Simulation summary

We ran r2SCAN on the (11-1) surface of zinc aluminum telluride (Zn3Al2Te6) in C2 and found that its surface energy σ is 0.40 J/m².
When the (11-20) surface of CdGaAsS in R3m is calculated with r2SCAN, the surface energy σ is 0.55 J/m².
We ran r2SCAN on the (110) surface of MgCd2Se2S in Cmc21 and found that its surface energy σ is 0.40 J/m².
We ran r2SCAN on the (10-12) surface of lanthanum beryllium chromium sulfide (La3BeCrS7) in P6_3 (remark: may be polar) and found that its surface energy σ is 0.73 J/m².
When the (110) surface of C3O6N8 in P21212 is calculated with r2SCAN+rVV10, the surface energy σ is 0.16 J/m².
We ran r2SCAN on the (111) surface of Fe5SiB2 in I4/mcm and found that its surface energy σ is 2.47 J/m².
We ran r2SCAN on the (011) surface of Y3Ru2Ga9 intermetallic in Immm and found that its surface energy σ is 1.32 J/m².
When the (11-21) surface of Ta2MnFe3 intermetallic in P6_3/mmc is calculated with r2SCAN, the surface energy σ is 2.91 J/m².
When the (111) surface of silver zinc manganese selenide (AgZnMn4Se8) in F-43m is calculated with r2SCAN, the surface energy σ is 0.50 J/m².
We ran r2SCAN on the (110) surface of YbTl3 intermetallic in Pm-3m and found that its surface energy σ is 0.63 J/m².
When the (100) surface of rock-salt NiO is calculated with r2SCAN+rVV10, the surface energy σ is 1.41 J/m².
We ran r2SCAN on the (101) surface of Cu2MgSiTe4 in I-42m and found that its surface energy σ is 0.41 J/m².
We ran r2SCAN+rVV10 on the (001) surface of indium tin selenide (In4SnSe8) in P-4 and found that its surface energy σ is 0.58 J/m².
We ran r2SCAN on the (20-21) surface of Fe6SiB2 in P-62m and found that its surface energy σ is 2.15 J/m².
When the (11-20) surface of CuPt-ordered In2SbAs is calculated with r2SCAN+rVV10, the surface energy σ is 0.56 J/m².
When the (110) surface of Ag5Zn4 intermetallic in I4/mmm is calculated with r2SCAN, the surface energy σ is 1.03 J/m².
We ran r2SCAN+rVV10 on the (310) surface of α-ThSiO4 and found that its surface energy σ is 1.31 J/m².
We ran r2SCAN on the (112) surface of GdV2O4 in I41/amd and found that its surface energy σ is 1.56 J/m².
When the (0001) surface of 18R-SnSe2 is calculated with r2SCAN+rVV10, the surface energy σ is 0.15 J/m².
We ran r2SCAN on the (100) surface of iron aluminum silicide (FeAl4Si) in I4/mcm (spin-restricted) and found that its surface energy σ is 1.51 J/m².
We ran r2SCAN on the (110) surface of Fe8Co2Ga intermetallic in C2/m and found that its surface energy σ is 2.49 J/m².
When the (301) surface of HfPt8 in I4/mmm is calculated with r2SCAN+rVV10, the surface energy σ is 2.24 J/m².
When the (112) surface of CaLa2Sb2 in I4/mmm is calculated with r2SCAN+rVV10, the surface energy σ is 0.68 J/m².
When the (104) surface of SrCd2In intermetallic in Amm2 is calculated with r2SCAN, the surface energy σ is 0.70 J/m².